Simulation summary

Crystal; Symmetry; Case; Method; Result; observed
Sr2AsI; R-3m; -; GW (G0W0@r2SCAN); calculated smallest direct gap 2.826 eV; -
Y2In3Ga3P8; P3m1, trigonal; -; r2SCAN meta-GGA; calculated smallest direct gap 0.839 eV; -
Y3Sc2Ga2N7; I4/mmm; -; HSE06 hybrid DFT; calculated smallest direct gap 1.213 eV; -
MgZn4Se2Te3; R3m, rhombohedral; +1% uniaxial strain along [1-100]; HSE06 hybrid DFT; "calculated smallest direct gap 1.529 eV; ΔE vs. the undeformed cell 0.524 meV per atom; uniaxial stress (tension positive) 0.613 GPa"; -
NaLa2TaS4O2; P1, triclinic; -; DD-r2SCANH; calculated smallest direct gap 2.905 eV; -
carborundum; Imm2, orthorhombic; -; PBE0; calculated smallest direct gap 3.267 eV; SiC (cubic, F-43m): smallest direct gap 6.0 eV (300 K)
MgZnS2; P-4m2; +1% biaxial strain in the (001) plane; PBEsol+D3(BJ); calculated smallest direct gap 2.435 eV; -
KS; Immm; -; M06-SX; calculated smallest direct gap 2.979 eV; -